DFT results

When a (110) slab of Heusler MnCu₂In (8.6 Å film) is calculated with r2SCAN+rVV10, the electronic density of states near the Fermi level (within about 0.2 eV) is 0.445 states/eV per atom and the largest on-site spin moment is 4.336 Bohr magnetons.